amorphous InGaZnO4 quenched at 3 K/ps, O atom (bonded to 1 In and 2 Ga at 1.82 to 2.29 Å), no defects, quench #8
functional: r2SCAN
remark: such values missed their lab check; a learned potential made the glass
¹⁷O quadrupole coupling constant (C_Q): 4.45 MHz
EFG asymmetry parameter η: 0.38